Computed values

Al₃Hf₄C₆ (space group No. 194); DFT-PBEsol; E_form: -0.7 eV per atom
Ba2HfZrO6 (space group P4/mmm); DFT-r2SCAN (remark: doubtful: it includes the strain energy of another functional's geometry); E_form: -3.7 eV per atom
AlGa₃Sb₂As₂ (space group No. 8); DFT-r2SCAN (remark: doubtful: it includes the strain energy of another functional's geometry); E_form: -0.3 eV per atom
Sr2AgAuAs2 (space group P-6m2); optB88-vdW (remark: doubtful: it includes the strain energy of another functional's geometry); E_form: -0.9 eV per atom
ScInAlN3 (space group P-3m1), P-3m1 order with 17% unlike pairs; DFT-r2SCAN; E_form: -1.1 eV per atom
Ta₂KAgS₆ (space group No. 65); PET-MAD-S 1.6 (machine-learned potential); E_form: -0.9 eV per atom
Pt₃TeO₆ (space group No. 146); DFT-PBEsol; E_form: -0.3 eV per atom
NbTaIn₂P₄I₄, sheet; DFT-PBE; E_form: -0.2 eV per atom
CoAgSi₂O₆ (space group No. 15); PBE+U; E_form: -2.2 eV per atom
InAuRb₂I₆ (space group No. 225); DFT (LDA); E_form: -1.2 eV per atom
Al₂Ga₂N₃P (space group No. 156); DFT-PBEsol (remark: doubtful: it includes the strain energy of another functional's geometry); E_form: -0.7 eV per atom
ordered Mg₀.₅Hg₀.₅O (space group No. 156); DFT (LDA); E_form: -1.5 eV per atom
TlInSSe (space group R3m); DFT-PBE; E_form: -0.6 eV per atom
GeCr₂O₄ (space group No. 227); DFT-PBE (remark: not the ground state); E_form: -1.6 eV per atom
Fe2Co3Ni3 (space group R-3m); SevenNet-0 (machine-learned potential); E_form: 0.0 eV per atom
ordered InP₀.₂As₀.₈ (space group No. 119); vdW-DF; E_form: -0.3 eV per atom
Ca₃SiSe (space group No. 156); DFT-PBEsol; E_form: -0.8 eV per atom
TiZrBa₂O₆ (space group No. 225); DFT-r2SCAN; E_form: -3.6 eV per atom
ordered WSi₀.₅Ge₀.₅ (space group No. 47); DFT-r2SCAN; E_form: 0.4 eV per atom
BePbSSe (space group No. 25); PET-OMat-S (machine-learned potential); E_form: -0.5 eV per atom
MgGeTi₂O₆ (space group No. 146); DFT (LDA) (remark: doubtful: it includes the strain energy of another functional's geometry); E_form: -2.9 eV per atom
In₂BP₂As (space group No. 119); DFT-PBEsol; E_form: 0.1 eV per atom
Al₂GaScN₄ (space group No. 111); LAK (remark: doubtful: it includes the strain energy of another functional's geometry); E_form: -1.3 eV per atom
Al₃InSn₂O₈ (space group No. 8); PBEsol+D3 (remark: doubtful: it includes the strain energy of another functional's geometry); E_form: -2.2 eV per atom